## substitutional Si_Co at the coincidence boundary between B20 CoSi (001) and Ru (0001), 1 antisite per 0.96 nm², 5:15 surface-cell coincidence, twist 11.6°, Ru strain 2.5% and -1.4%
DFT (r2SCAN) results
remark: not checked against measurements; an idealized interface, with no sites tried inside the Ru; r2SCAN probably overstates its magnetism; the host has moments that may be an artifact; the interface was relaxed in a higher electronic state
energy change on moving the solute from a substitutional site in bulk CoSi to the most stable segregation site: -2.37 eV

## Mn substituting for Si at the coincidence interface of B20 CoSi(001) with O-terminated α-quartz SiO2(0001), substituting on the most open Si site, one solute atom per 1.54 nm², matched at 8:7 surface cells, rotated by 0°, SiO2 strained by 2.9% and 1.8%
DFT (r2SCAN) results
remark: not checked against measurements; an idealized interface, with no sites tried inside the SiO2; the partner has distorted; r2SCAN probably overstates its magnetism; the host has moments that may be an artifact; the interface was relaxed in a higher electronic state
energy change on moving the solute from a substitutional site in bulk CoSi to the segregation site: -0.79 eV

## Si substituting for Co at the coincidence interface of B20 CoSi(001) with two sheets of graphene, substituting on the most open Co site, one antisite atom per 0.77 nm², matched at 4:15 surface cells, rotated by 15°, graphene strained by 0.8% and -3%
r2SCAN+rVV10 results
remark: not checked against measurements; an idealized interface, with no sites tried inside the graphene; r2SCAN probably overstates its magnetism; may not be fully relaxed; the host has moments that may be an artifact; the interface was relaxed in a higher electronic state
energy change on moving the solute from a substitutional site in bulk CoSi to the segregation site: -1.97 eV

## P on Co sites at the coincidence-matched interface of Ta-terminated WC-type TaN(0001) with B20 CoSi(001), solute on an Co site 0.9 Å from the interface, one per 1.54 nm², 8:21 cell match, 0° rotation, TaN strain -0.5% and -1.5%
DFT (r2SCAN) results
remark: not checked against measurements; an idealized interface, with no sites tried inside the TaN; r2SCAN probably overstates its magnetism; a lower, rearranged form isn't counted; the host has moments that may be an artifact; the interface was relaxed in a higher electronic state
energy change on moving the solute from a substitutional site in bulk CoSi to the segregation site: -2.57 eV